Q: What does r²SCAN give for PbFCl-type calcium hydride chloride?
A: The electronic contribution to the dielectric constant is 3.55, the ionic part of the relative permittivity is 6.22, the refractive index is 1.88, the n_max − n_min is 0.009, the sub-bandgap reflectance is 0.094 and the αe is 5.49 Å³ per formula unit.

Task: estimate the HSE06 result for Li(H2SeO3)(HSeO3) (lithium trihydrogen selenite) (space group Pc).
Answer: electronic contribution to the dielectric constant 2.87, refractive index 1.69, n_max − n_min 0.049, sub-bandgap reflectance 0.066 and αe 11.9 Å³ per formula unit

Task: estimate the r²SCAN+U and HSE06 result for Ca2NiMnO6 (space group P312).
Answer: electronic contribution to the dielectric constant 4.53, ionic part of the relative permittivity 6.05, refractive index 2.13, n_max − n_min 0.649, sub-bandgap reflectance 0.130 and αe 16.0 Å³ per formula unit

Q: What does r²SCAN give for Ba2Mg3H10 (space group C2/m)?
A: The electronic contribution to the dielectric constant is 4.07, the ionic part of the relative permittivity is 9.39, the refractive index is 2.02, the n_max − n_min is 0.023, the sub-bandgap reflectance is 0.114 and the αe is 23.0 Å³ per formula unit.

Task: estimate the r²SCAN+U and HSE06 result for LiCrMo2O8 (space group P-1).
Answer: electronic contribution to the dielectric constant 3.77, ionic part of the relative permittivity 5.26, refractive index 1.94, n_max − n_min 0.062, sub-bandgap reflectance 0.102 and αe 17.9 Å³ per formula unit

Task: estimate the HSE06 result for V2Sb(PO4)3 (space group C2/c).
Answer: electronic contribution to the dielectric constant 3.47, refractive index 1.86, n_max − n_min 0.114, sub-bandgap reflectance 0.091 and αe 25.0 Å³ per formula unit

Task: estimate the r²SCAN and HSE06 result for perovskite rubidium copper trifluoride (space group I4/mcm).
Answer: electronic contribution to the dielectric constant 2.41, ionic part of the relative permittivity 3.64, refractive index 1.55, n_max − n_min 0.036, sub-bandgap reflectance 0.047 and αe 5.42 Å³ per formula unit

Q: What does r²SCAN give for Y3O2F5 (space group Pnma)?
A: The electronic contribution to the dielectric constant is 2.91, the ionic part of the relative permittivity is 9.72, the refractive index is 1.71, the n_max − n_min is 0.051, the sub-bandgap reflectance is 0.068 and the αe is 12.1 Å³ per formula unit.

Task: estimate the r²SCAN result for Sr2Ta2O7 (space group Fd-3m).
Answer: electronic contribution to the dielectric constant 4.53, ionic part of the relative permittivity 90.0, refractive index 2.13, n_max − n_min 0.000, sub-bandgap reflectance 0.130 and αe 19.4 Å³ per formula unit

Q: What does HSE06 give for Cs2NaInF6 (space group Fm-3m)?
A: The electronic contribution to the dielectric constant is 2.21, the refractive index is 1.49, the n_max − n_min is 0.000, the sub-bandgap reflectance is 0.038 and the αe is 12.1 Å³ per formula unit.

Task: estimate the r²SCAN result for La2CrO6 (space group C2/c).
Answer: electronic contribution to the dielectric constant 4.56, ionic part of the relative permittivity 12.4, refractive index 2.13, n_max − n_min 0.030, sub-bandgap reflectance 0.131 and αe 16.6 Å³ per formula unit

Q: What does r²SCAN and r²SCAN+rVV10 give for BaSe2 (space group C2/c)?
A: The electronic contribution to the dielectric constant is 6.60, the ionic part of the relative permittivity is 4.20, the refractive index is 2.57, the n_max − n_min is 0.991, the sub-bandgap reflectance is 0.193 and the αe is 15.4 Å³ per formula unit.